First-principles data

## HfZrS2Se2 [Pm, #6], antimony incorporated on the selenium sublattice (next to 2 Hf and 1 Zr), 1 in 8
PBE+D3(BJ) results
ΔE_sub: 2.51 eV